Task: estimate the r²SCAN result for the recoil ejection of Hf from the surface of initially bare amorphous HfO2, then modified (O replaced by 2 Br: 2.5 per nm²) (kick along the outward normal to the Hf atom, which has 3 Hf-O and 4 Hf-Br bonds to the surface and lies 1.62 Å below the highest atom, 1.19 nm² cell at 0 K) (remark: a learned potential made the glass).
Answer: mean length of its Hf-O bonds to the surface (before the kick) 1.99 Å, mean length of its Hf-Br bonds to the surface (before the kick) 2.89 Å, Bader charge of the kicked Hf (before the kick) 2.45 e, mean Bader charge of the Br bonded to it (before the kick) -0.63 e and mean Bader charge of the O bonded to it (before the kick) -1.30 e